{"formula": "AuIn", "sg": "P4/mmm", "case": "started as Cmmm", "xc": "PET-OMat-S (machine-learned potential)", "average volume per atom [Å3/atom]": 21.4}